Calculated properties

According to r2SCAN, GaV$_{4}$C$_{2}$P (P$\bar{6}$m2, #187) has an average interband ε₂ between 800 and 2500 nm of 34.
At the r²SCAN+U level, Cr(PO4)F (P-1) shows a magnetization of 0.29 T.
According to r2SCAN, Cu$_{3}$BaS$_{3}$ (R$\bar{3}$, #148) has an imaginary part of the dielectric constant due to interband transitions at 3 eV of 4.4 and an imaginary part of the dielectric constant due to interband transitions at 5 eV of 4.9.
According to r2SCAN, BeAlSiO$_{5}$H (P2$_{1}$/c, #14) has a m$_{e}$* (5° from [101]) of 0.46 m₀, an electron effective mass m$_{e}$* along the b direction of 0.49 m₀ and a m$_{e}$* (3° from [10$\bar{1}$]) of 0.50 m₀.
According to r2SCAN, PdPt7Ge2Bi2 (I4/mmm) has an atomic volume of 19.6 Å3/atom.
According to r2SCAN, Ag$_{2}$TbGdS$_{4}$ (Cmm2, #35) has an electron effective mass m* of 0.49 m₀.
According to r²SCAN+U, NiMn$_{7}$P$_{12}$O$_{48}$ (P1, #1) has a minimum P–O interatomic distance of 1.51 angstrom, a minimum Mn–O interatomic distance of 1.85 angstrom and a minimum Ni–O interatomic distance of 1.89 angstrom.
According to r2SCAN, Ga$_{3}$Pt$_{4}$TaY$_{2}$ (P$\bar{4}$m2, #115) has an electronic DOS at the Fermi energy of 0.68 per eV per atom.
According to HSE06, KCuMnS2 (Cmme) has a computed band gap of 3.00 eV.
According to r2SCAN, VNbCP (P$\bar{6}$m2, #187) has a CIELAB lightness L* of 76, a CIELAB red-green coordinate a* of 2, a CIE b* of 1 and a CIELAB chroma C* of 3.
At the r²SCAN+rVV10 shifted to the HSE06 gap level, ZnSb$_{2}$ (P2$_{1}$/c, #14) shows a computed onset–gap separation (E$_{onset}$ − E$_{gap}$) of 0.17 eV, a direct absorption onset at α = 10 μm⁻¹ of 1.77 eV, an α$_{direct}$ at λ = 589 nm of 23 per μm and an ideal solar cell efficiency for a 0.5 μm thick absorber with direct absorption only of 26.2 %.
At the r²SCAN+rVV10 shifted to the HSE06 gap level, RbPoS$_{3}$ (P$\bar{1}$, #2) shows a computed onset–gap separation (E$_{onset}$ − E$_{gap}$) of 0.32 eV, a direct absorption onset at α = 10 μm⁻¹ of 2.88 eV, an α$_{direct}$ at λ = 589 nm of 2.7 per μm and an ideal solar cell efficiency for a 0.5 μm thick absorber with direct absorption only of 19.7 %.
According to r2SCAN, Zr2Ru3In (P4/mmm) has a bulk elastic modulus of 188 GPa.
At the r2SCAN level, Sn$_{4}$IrRuMg$_{2}$ (Amm2, #38) shows an imaginary part of the dielectric constant due to interband transitions at 0.5 eV of 60, an imaginary part of the dielectric constant due to interband transitions at 0.75 eV of 33, an imaginary part of the dielectric constant due to interband transitions at 1 eV of 17, an imaginary part of the dielectric constant due to interband transitions at 1.25 eV of 13, an imaginary part of the dielectric constant due to interband transitions at 1.5 eV of 14 and an imaginary part of the dielectric constant due to interband transitions at 2 eV of 19.
At the r2SCAN level, Ni4Rh (I4/mmm) shows an average interband ε₂ between 800 and 2500 nm of 48.
According to r2SCAN, Sr2Ni8P (Amm2) has a ⟨V$_{Bader}$⟩(Sr) of 16.0 Å³, a ⟨V$_{Bader}$⟩(Ni) of 14.0 Å³ and a ⟨V$_{Bader}$⟩(P) of 16.8 Å³.
In experiments on InTi2N (Cr2AlC type, P63/mmc), the band gap is 0 eV (a metal, no gap). At the r2SCAN level, InTi$_{2}$N (R3m, #160) shows a computed band gap of 0.00 eV.
At the HSE06 level, Zr4O5N2 (P1) shows a computed minimum direct band gap of 3.97 eV and a computed E$_{g}$ (with SOC) of 3.76 eV.
At the r2SCAN level, Pt$_{8}$Pd$_{2}$Ge (C2/m, #12) shows an E$_{f}$ of -0.09 eV atom⁻¹.
At the r2SCAN level, Zr2NiRuSb2 (I-42d) shows a first-order pressure coefficient of the electronic gap of -1.8 meV/GPa, a computed dE_g/d ln V of 0.25 eV, a computed derivative of the smallest direct gap with respect to ln V of 0.19 eV and a bulk modulus B of 142 GPa.
At the r2SCAN level, Cu$_{2}$Fe$_{2}$La$_{3}$Si$_{4}$ (Immm, #71) shows a d(log moment)/d(log volume) of 1.01 and a bulk modulus B of 92.3 GPa.
According to r2SCAN, PtNi (P2/m, #10) has a bulk elastic modulus of 222 GPa.
According to r²SCAN+rVV10, Y$_{6}$GeAs$_{2}$Te$_{3}$ (C2/m, #12) has an E$_{f}$ of -1.68 eV atom⁻¹.
According to r2SCAN, Ir2ZnB (Cmcm) has an elastic constant C$_{11}$ of 423 GPa, an elastic constant C$_{12}$ of 223 GPa, an elastic constant C$_{13}$ of 144 GPa, an elastic constant C$_{22}$ of 260 GPa, an elastic constant C$_{23}$ of 183 GPa and an elastic constant C$_{33}$ of 533 GPa.